Computed values

near-interface arsenic vacancy at the Al2O3/In0.5Ga0.5As(001) interface with cation termination, Al2O3 on the lower cation-terminated (001) side of In0.5Ga0.5As, interface 2, site 1.9 Å into the In0.5Ga0.5As with a coordination shell of 2 Ga and 2 In / hybrid DFT (HSE06) (remark: one site in one model; one charge is only metastable; includes a wider rearrangement of the stack; this method missed its lab check) / mass-weighted displacement ΔQ between the charge states (+1/-1): 16.1 amu^½ Å
one K atom on suspended single-layer 1H-TaS2 with one O substituting for S on the upper side / r2SCAN+rVV10 on rev-vdW-DF2 geometries (remark: this method missed its lab check; noisy, as this method makes the sheet falsely magnetic) / binding energy (at its deepest site, against the free atom, positive if bound): 3.84 eV / energy relative to the free atom (at the transition state for passing through): 4.42 eV / energy relative to an adatom on the pristine sheet (at its deepest site): -0.33 eV / energy relative to an adatom on the pristine sheet (at the transition state for passing through): 7.93 eV
one additional Zn atom in an amorphous SiO2 network carrying one OH group per six Si atoms, charge state 0, averaged over cells / DFT (r2SCAN) (remark: the glass is a bond-switching model) / Bader charge of Zn (at the start of migration): 1.01 e / net spin moment (at the start of migration): 0 μB / distance from Zn to its nearest atom (at the start of migration): 1.48 Å / strain energy of the glass (at the start of migration): 5.69 eV
rhombohedral MoS2, Ru dopant on a Mo site / hybrid DFT (HSE06) / distance from the Ru atom to its nearest neighbour, S (charge +1): 2.33 Å / displacement of the Ru atom from the lattice site (charge +1): 0.14 Å / distance from the Ru atom to its nearest neighbour, S (charge 0): 2.30 Å / displacement of the Ru atom from the lattice site (charge 0): 0.27 Å / distance from the Ru atom to its nearest neighbour, S (charge -1): 2.31 Å / displacement of the Ru atom from the lattice site (charge -1): 0.28 Å
bare Co(0001) slab, Cl atom (bonded to 3 Co of the surface) of the adsorbed product of the step MoOCl4 → MoOCl3* + Cl*, surface concentration Γ = 1.19 nm⁻² / r2SCAN ΔSCF on r2SCAN+rVV10 geometries (remark: its lab check passed, but had no case like this; the product may have lower forms) / core-level Cl 2p3/2 binding energy (from the Fermi level, calibrated to one measured line): 198.59 eV
GaN (10-10) surface, otherwise clean, reaction SiH3* + H* → SiH2* + H2(g) (elimination from an adsorbed fragment; the group's H leaves with the other site's H) at two bonded surface atoms (Ga-H and N-SiH3), surface cell area 1.32 nm² / transition-state theory on HSE06-D3(BJ)//r2SCAN+rVV10 (remark: not checked against measurements; the products lie above the transition state) / log10 of the rate constant of crossing the barrier in s⁻¹ (700 °C): 2.6 / log10 of the rate constant of crossing the barrier in s⁻¹ (900 °C): 4.5 / log10 of the rate constant of crossing the barrier in s⁻¹ (1100 °C): 5.8
hydroxylated monoclinic HfO2(-111) with 2.3 terminal and 2.3 bridging OH/nm², reaction O-H* + Ta(NtBu)(NEt2)3 → O-Ta(NtBu)(NEt2)2* + HNEt2 (first ligand exchange), surface cell area 1.31 nm² / ωB97M-V//r2SCAN+rVV10 (remark: not checked against measurements) / adsorption energy before reaction (negative if bound): -1.99 eV / reaction energy (from the separated reactants to the separated products): -0.64 eV / reaction energy (from the separated reactants to the separated products, at the best site found): -2.89 eV / reaction energy (from the separated reactants to the adsorbed products, before desorption): -1.93 eV / desorption energy of the gaseous product: 1.28 eV
gas-phase ion-pair formation e⁻ + Hdmpd → CH3C(CH)CH3⁺ (rearranged) + CH3CCH2⁻ + e⁻, parent molecule: 2,4-dimethyl-1,3-pentadiene / ωB97M-V//ωB97X-D3(BJ) (remark: not checked against measurements) / thermochemical threshold energy at 0 K: 11.00 eV
Si(SiH3)(OH)2-SiH3 + H2O (F⁻-assisted aqueous Si–Si cleavage, Si cluster model), microsolvated by 3 extra waters, 1 mol/L etchant, associative route / r2SCAN-D4/SMD//B3LYP-D4 (remark: this method missed its lab check; the change with temperature is unreliable) / log10 of the Eyring rate per bond in s⁻¹ (80 °C, 1 mol/L of etchant): 1.1
amorphous Al2O3 with 7.2 OH/nm², Mo(CO)6 adsorbed on a full inhibitor layer of pivalic acid (bound by tBuCOOH + OH* → C5H9O2* + H2O; 3.6 per nm²), A = 1.11 nm², P = 10 Pa / transition-state theory on HSE06-D3(BJ)//r2SCAN+rVV10 (remark: not checked against measurements; one patch of a glass that a learned potential made; the slab has a lower form; with estimated vibrations) / log10 of the equilibrium fractional coverage by the intact molecule, ignoring reactions (250 °C): -9.5
Nb(SH)2(g) dissociating to Nb(SH)(g) and SH(g) / CCSD(T)//ωB97X-D3(BJ) (remark: not checked against measurements) / bond dissociation energy at 0 K: 3.78 eV
the gas-phase dissociation ZnMe(OiPr)⁻ → Zn(OiPr) + CH3⁻ / ωB97M-V//ωB97X-D3(BJ) (remark: not checked against measurements; the ion is at best metastable) / dissociation energy at 0 K: 2.99 eV
the reaction Al(N(CH3)2)Cl2* → AlCl2* + N(CH3)2* on Al/Co-terminated CoAl(110) / harmonic transition-state theory on rev-vdW-DF2 (remark: this method missed its lab check on barriers) / log10 of the forward rate constant in s⁻¹ (200 °C): 7.7 / log10 of the forward rate constant in s⁻¹ (300 °C): 8.5 / log10 of the forward rate constant in s⁻¹ (400 °C): 9.1 / log10 of the backward rate constant in s⁻¹ (300 °C, per site at unit coverages): 10.0 / log10 of the reaction probability per collision from the gas (300 °C): 0.0
the reaction CH2NH* → CH2* + NH* on Ru(0001) / rev-vdW-DF2 (remark: this method missed its lab check) / activation barrier from the adsorbed reactant: 1.07 eV / energy of the transition state relative to the gas-phase reactant: -0.88 eV
amorphous In-Ga-Zn oxide (In:Ga:Zn = 4:1:1), O atom (bonded to 2 In and 1 Ga; 2.63 Å from the defect) at an O vacancy holding one H (charge +1; as H on metal; the missing O was bonded to 4 In; nearest metals In at 2.0 Å, In at 2.3 Å, In at 2.6 Å, In at 2.6 Å and In at 3.5 Å) / DFT (r2SCAN) (remark: such values missed their lab check; a learned potential made the glass) / quadrupole coupling C_Q of ¹⁷O: 3.81 MHz / field-gradient asymmetry η: 0.08
isolated Ar⁰–Re⁰ atom pair, lowest state identified, spin-unrestricted SCF / scalar-relativistic r2SCAN / net number of unpaired spins (3.5 Å apart): 5